Simulation summary

Q: What does MACE-MPA-0 (machine-learned potential) give for NiAu8 (I4/mmm) (remark: without LO-TO splitting)?
A: The maximum zone-center phonon frequency (no LO-TO splitting) is 132 cm^-1.

Task: estimate the PET-OMAD-S (machine-learned potential) result for La6C2N (C2/m) (remark: without LO-TO splitting).
Answer: maximum zone-center phonon frequency (no LO-TO splitting) 356 cm^-1

Task: estimate the DFT-PBEsol result for MnCo4Ni4 (I4/mmm) (remark: without LO-TO splitting).
Answer: maximum zone-center phonon frequency (no LO-TO splitting) 272 cm^-1

Q: What does DFT-PBEsol give for V4N2PAs (P-6m2) (remark: without LO-TO splitting)?
A: The maximum zone-center phonon frequency (no LO-TO splitting) is 591 cm^-1.

Task: estimate the EAM (force field) result for Ta5Cu (C2/m) (remark: doubtful: it relaxed to a cell whose proportions differ from the given one's by over 8%; without LO-TO splitting).
Answer: maximum zone-center phonon frequency (no LO-TO splitting) 190 cm^-1

Q: What does PET-OMAD-S (machine-learned potential) give for Tl4InI5 (Immm) (remark: without LO-TO splitting)?
A: The maximum zone-center phonon frequency (no LO-TO splitting) is 80 cm^-1.

Q: What does DFT-PBEsol give for ZrNi2Sn (P63/mmc) (remark: without LO-TO splitting)?
A: The maximum zone-center phonon frequency (no LO-TO splitting) is 239 cm^-1.

Q: What does DFT-PBEsol give for ZrPbO4 (I41/a) (remark: without LO-TO splitting)?
A: The maximum zone-center phonon frequency (no LO-TO splitting) is 640 cm^-1.